DFT results

rev-vdW-DF2 gives hydrogen loss from adsorbed SiH2OCH(CH3)2 (SiH2OCH(CH3)2* → SiHOCH(CH3)2* + H*) on the Si/Ti-terminated C54-TiSi2(131) slab with bulk axes a < b < c a Si-H distance in the transition state (breaking bond) of 3.06 Å, a magnitude of the transition state's imaginary frequency (rigid slab) of 365 cm-1, a net Bader charge on the adsorbate in the transition state of -0.73 e and a zero-point correction to the forward barrier of -0.09 eV. rev-vdW-DF2 on r²SCAN+rVV10 geometries predicts that the reaction Hf-O + HCl → Hf-Cl + H-O of one molecule with one Hf-O bond in Hf2Si2O5N2 (amorphous) (at the bond site of the lowest-energy saddle point identified) (remark: barely checked against measurements; a learned potential made the glass; probably about 0.2 eV too low, to judge by coupled cluster on molecules; the search is unsure in glasses with a metal; the molecule may have easier ways to react; the attacked bond doesn't fully break) has an activation barrier (from the molecule's lowest state beside the bond) of 0.08 eV. rev-vdW-DF2 gives the band of the bend of OH bonded to Si (mixed with the rock of CH3 bonded to N; antisymmetric N-C stretch of CH3 bonded to N; the higher in wavenumber of 2 such; one mode per cell) at the reacting site before the step O-H* + O-SiMe2(NMe2)* → (O)2SiMe2* + HNMe2 (earlier: SiMe2(NMe2)2 binds at O-H and loses NMe2 as HNMe2) on amorphous SiO2 with a surface OH density of 4.1 nm⁻² (supercell cross-section 1.5 nm²) (remark: such values missed their lab check in r2SCAN+rVV10; one small patch, and a learned potential made the glass) a harmonic wavenumber of 1119 cm-1. transition-state theory on r²SCAN+rVV10 gives the etch step (*Si)2(*SiH)SiBr + Br2(g) → (*Si)2SiBr2 + *SiHBr (Br2 breaking the Si-Si dimer bond) on H-terminated Si(100)-(2×1) (one H per dimer atom) (supercell cross-section 1.18 nm²) (remark: this method missed its lab check on barriers; a lower path may exist; for an etchant aimed at that atom, though a free one may go elsewhere) a log10 of the rate of crossing the barrier in s⁻¹ (from the gas at 1 Torr, per free site, 25 °C) of -0.2, a log10 of the rate of crossing the barrier in s⁻¹ (from the gas at 1 Torr, per free site, 250 °C) of 0.8, a log10 of the rate of crossing the barrier in s⁻¹ (from the gas at 1 Torr, per free site, 600 °C) of 1.5, a log10 of the rate constant of crossing the barrier in s⁻¹ (from the adsorbed state, 25 °C) of 4.6, a log10 of the rate constant of crossing the barrier in s⁻¹ (from the adsorbed state, 250 °C) of 7.9 and a log10 of the rate constant of crossing the barrier in s⁻¹ (from the adsorbed state, 600 °C) of 9.7. r²SCAN ΔSCF on HSE06 geometries predicts that an O atom (bonded to 1 Si at 1.62 Å and 1 Hf at 1.94 Å with an angle of 178°; 2.1 Å from the defect's centre; 0.5 Å into the amorphous HfSiO4 from the interface) at an O vacancy (charge 0; 0.4 Å into the amorphous HfSiO4 from the interface) in a stack of HfSiO4 film on the Si(001) substrate (remark: atoms' shifts narrowly missed their lab check; one small model of the interface) has a core-level O 1s binding-energy shift (relative to the mean line inside the amorphous HfSiO4 without the defect) of -0.61 eV. rev-vdW-DF2 predicts that HCOOH(ads) → CHOH(ads) + O(ads) on MeCp-covered Ru(0001) (1.9 MeCp/nm²) (cell cross-section 1.59 nm^2) (remark: this method missed its lab check on clean surfaces' barriers; any barrier to entering the layer is left out) has an energy of the transition state relative to the gas-phase reactant of -0.09 eV. r²SCAN gives anatase-phase TiO2 (space group I41/amd) with 3.12% of the Ti atoms replaced by Ta (9.1×10²⁰ cm⁻³) (non-SOC calculation, ordered array of neutral impurities, host at its undoped r2SCAN lattice constants) (remark: not checked against measurements) a Fermi level above the conduction band edge (undoped host with as many electrons in jellium) of 0.317 eV. HISS predicts that a threefold-coordinated O with a dangling bond (bonded to three Hf) near the a-HfO2/monolayer-MoS2 interface (1.4 Å into the amorphous HfO2 from interface 2, total charge +1, reaction: O-H + H on an anion → bare O + H2) (remark: one path at one site in one model; not checked against measurements) has an energy of the initial state relative to the neutral dangling bond alone, H2 in the gas and a hole at the valence edge of monolayer MoS2 of -5.80 eV. LAK on r²SCAN geometries predicts that an O atom (bonded to 3 In; 3.33 Å from the defect) at an O vacancy holding two H (charge 0; as two H on metals; the missing O was bonded to 4 In; nearest metals In at 2.2 Å, In at 2.2 Å, In at 2.3 Å, In at 2.4 Å and Ga at 3.7 Å) in amorphous ternary oxide containing indium and gallium in a mole ratio of 2 to 1 (remark: such values missed their lab check; a learned potential made the glass) has a quadrupole coupling C_Q of ¹⁷O of 3.87 MHz. LC-ωPBE-D3(BJ)/SMD//B3LYP-D4 gives water-induced Si–Ge bond scission in aqueous Si(GeH3)(OH)2-GeH3 (a molecular model of SiGe) (model with 3 extra explicit waters, reacting associatively in pure water) (remark: this method missed its lab check; ωB97M-V's barriers for Ge and SiGe are far above those from measured etch rates) a log10 of the Eyring rate per bond in s⁻¹ (25 °C, in pure water) of -2.2. rev-vdW-DF2 gives an ordered monolayer of the thiol C7H8S (R-SH → RS* + ½ H2, R = benzyl) on bare Al(111) surface (coverage 3.63 molecules nm⁻², 1 per surface cell) (remark: not checked against measurements) a work function of the uncoated surface of 4.25 eV. PBEsol on r²SCAN geometries gives a lattice S atom given an initial recoil energy in tungsten disulfide (WS2) (2H phase, CN = 3 (W), 150-atom supercell, T = 0 K, r2SCAN+rVV10 lattice parameters, v₀ ∥ [-0.11 -0.89 1 -0.55], 104° from a bond axis, miss distance 1.1 Å to the S atom 4.7 Å ahead, single MD trajectory, 15.7 eV PKA) (remark: not checked against measurements) a potential energy over the perfect crystal's (at the trajectory's highest frame) of 11.54 eV. HSE06 on r²SCAN geometries gives an O atom (bonded to 2 In and 1 Ga; 3.74 Å from the defect) at an O vacancy (charge +2; the missing O was bonded to 4 In; nearest metals In at 2.0 Å, In at 2.3 Å, In at 2.3 Å, In at 2.4 Å and Ga at 3.8 Å) in amorphous In-Ga-Zn oxide (In:Ga:Zn = 2:3:1) (remark: such values missed their lab check; a learned potential made the glass; includes a lasting rearrangement of the glass) a quadrupole coupling C_Q of ¹⁷O of 6.25 MHz. r²SCAN gives Au diffusing interstitially in orthorhombic dimolybdenum carbide (Mo2C) in No. 60 (a < c < b) a Bader charge of Au (at the transition state) of -0.61 e, a magnetic moment of Au (at the transition state) of 0 μB, a relaxation volume (at the transition state) of 20.3 Å³, a shortest Au-Mo distance (at the transition state) of 2.38 Å and a shortest Au-C distance (at the transition state) of 2.71 Å. rev-vdW-DF2 gives solid Mn(C14H23)2 (C14H23 has SMILES CC(C)c1cc(C(C)C)c(C(C)C)[cH-]1) (crystal of discrete molecules packed in P-1, 1 f.u. in the primitive cell) a lowest optical phonon wavenumber at Γ of 31 cm-1. r²SCAN-D4//ωB97X-D3(BJ) gives the gas-phase protolysis Mo((CH3)3CN)2Cl2 + N2H4 → Mo((CH3)3CN)2(NH2NH)Cl + HCl (remark: the same calculation in ωB97M-V missed its lab check on activation energies) a transition-state enthalpy at 298 K (relative to the separated reactants, singlet path, step 1 of 2) of -7.7 kJ/mol.